crystal & symmetry & theory & magnetization M [μB/atom] \\
\hline
CrPt & Pmma & r²SCAN & 0.00 \\